{"formula": "free-standing ZrO2 slab (parent phase: tetragonal P42/nmc, orientation: (001), cation layers: 4)", "case": "lattice allowed to relax in the film plane, areas evaluated as cut, nothing adsorbed, axes of the 3.6 × 3.6 × 5.2 Å cell", "xc": "PBEsol on r2SCAN+rVV10 geometries", "remark": "not checked against measurements", "E(parent bulk) − E(monoclinic P21/c bulk) [meV per cation]": 78.7}
{"formula": "vacuum-separated Hf0.5Zr0.5O2 (011) slab containing 8 cation planes and constructed from the non-centrosymmetric orthorhombic structure (space group Pca2_1)", "case": "polar along c, Hf and Zr ordered in alternate layers, after adsorption of 2 H2O on each face of the 37 Å² cell", "xc": "PBEsol on r2SCAN+rVV10 geometries", "remark": "not checked against measurements", "E(parent bulk) − E(monoclinic P21/c bulk) [meV per cation]": 55.2}
{"formula": "free-standing HfO2 slab (parent phase: tetragonal P42/nmc, orientation: (110), cation layers: 2)", "case": "indices referred to a 3.6 × 3.6 × 5.2 Å cell, in-plane lattice parameters optimized, as-cut areas used, clean surfaces, symmetry-constrained", "xc": "r2SCAN+rVV10", "remark": "not checked against measurements", "E(parent bulk) − E(monoclinic P21/c bulk) [meV per cation]": 127.8}